First-principles data

Compound & Symmetry & Functional & Remark & Maximum zone-center phonon frequency (no LO-TO splitting) [cm^-1] \\
\hline
Ca6Sc2O & Fm-3m & DFT (PBEsol) & without LO-TO splitting & 239 \\
HfNiGe & P21/m & PET-OMat-S (machine-learned potential) & without LO-TO splitting & 273 \\